DFT results

We ran SCAN+rVV10 on InGaAsP [Cc] and found that its formation energy referenced to the I-42d phases of InGaP2 and InGaAs2 is 3.510 meV per atom.
We ran r²SCANh on monoclinic In2Ga2AsP3 [#5] (remark: doubtful: it includes the strain energy of another functional's geometry) and found that its formation energy referenced to the I-42d phases of InGaP2 and InGaAs2 is 3.345 meV per atom.
When monoclinic In2Ga2As3P [#5] is calculated with PET-OMAD-S (machine-learned potential), the formation energy referenced to the I-42d phases of InGaP2 and InGaAs2 is 1.578 meV per atom.